CaPdVO5 (space group P-1), at 600 K by r2SCAN => lattice thermal conductivity (a) 1.8 W/(m K), lattice thermal conductivity (b) 1.6 W/(m K), lattice thermal conductivity (c) 2.3 W/(m K)
LaInS3 (space group Pnma), at 600 K by r2SCAN => lattice thermal conductivity (a) 0.89 W/(m K), lattice thermal conductivity (b) 1.1 W/(m K), lattice thermal conductivity (c) 0.95 W/(m K)
CdSiAsP (space group Cc), at 300 K by r2SCAN => lattice thermal conductivity 9.9 W/(m K), isotopically pure lattice thermal conductivity 10 W/(m K), lattice thermal conductivity in 100 nm grains 3.2 W/(m K), lattice thermal diffusivity 6.1 mm²/s, isochoric heat capacity 1.62 MJ/(m³ K), heat capacity weighted anharmonic linewidth percent of frequency 0.92
zinc(II) sulfide (ZnS) (space group P3m1), at 300 K by r2SCAN => lattice thermal conductivity 30 W/(m K), isotopically pure lattice thermal conductivity 33 W/(m K), lattice thermal conductivity in 100 nm grains 9.1 W/(m K), lattice thermal diffusivity 16 mm²/s, isochoric heat capacity 1.91 MJ/(m³ K), heat capacity weighted anharmonic linewidth percent of frequency 1.8; vs lab value: ZnS (cubic, F-43m): thermal conductivity 26.6 W/(m K) (single crystal, 298 K)
Ga2GeTe (space group I-42d), at 600 K by r2SCAN+rVV10 => lattice thermal conductivity 4.8 W/(m K), isotopically pure lattice thermal conductivity 4.9 W/(m K), lattice thermal conductivity in 100 nm grains 3.0 W/(m K), lattice thermal diffusivity 3.1 mm²/s, isochoric heat capacity 1.56 MJ/(m³ K), heat capacity weighted anharmonic linewidth percent of frequency 2.2
PbCuP2O7 (space group P21/c), at 600 K by r2SCAN => lattice thermal conductivity 1.0 W/(m K), isotopically pure lattice thermal conductivity 1.0 W/(m K), lattice thermal conductivity in 100 nm grains 0.96 W/(m K), lattice thermal diffusivity 0.35 mm²/s, isochoric heat capacity 2.84 MJ/(m³ K), heat capacity weighted anharmonic linewidth percent of frequency 6.3
VB4O7 (space group Cmcm), at 600 K by r2SCAN+U => lattice thermal conductivity (a) 12 W/(m K), lattice thermal conductivity (b) 12 W/(m K), lattice thermal conductivity (c) 14 W/(m K)
BeZnSi2P4 (space group I-4), at 300 K by r2SCAN => lattice thermal conductivity 39 W/(m K), isotopically pure lattice thermal conductivity 42 W/(m K), lattice thermal conductivity in 100 nm grains 11 W/(m K), lattice thermal diffusivity 21 mm²/s, isochoric heat capacity 1.85 MJ/(m³ K), heat capacity weighted anharmonic linewidth percent of frequency 0.37
SrSnB2S6 (space group R-3), at 300 K by r2SCAN => lattice thermal conductivity (a) 1.6 W/(m K), lattice thermal conductivity (b) 1.6 W/(m K), lattice thermal conductivity (c) 1.1 W/(m K)
KZnP (space group P63/mmc), at 300 K by r2SCAN => lattice thermal conductivity 6.4 W/(m K), isotopically pure lattice thermal conductivity 6.7 W/(m K), lattice thermal conductivity in 100 nm grains 4.7 W/(m K), lattice thermal diffusivity 4.0 mm²/s, isochoric heat capacity 1.60 MJ/(m³ K), heat capacity weighted anharmonic linewidth percent of frequency 0.96
K2NiP2 (space group Cmcm), at 300 K by r2SCAN => lattice thermal conductivity 1.6 W/(m K), isotopically pure lattice thermal conductivity 1.6 W/(m K), lattice thermal conductivity in 100 nm grains 1.3 W/(m K), lattice thermal diffusivity 1.0 mm²/s, isochoric heat capacity 1.57 MJ/(m³ K), heat capacity weighted anharmonic linewidth percent of frequency 2.8
Si(SO4)2 (space group C2/m), at 600 K by r2SCAN+rVV10 => lattice thermal conductivity (c) 7.3 W/(m K)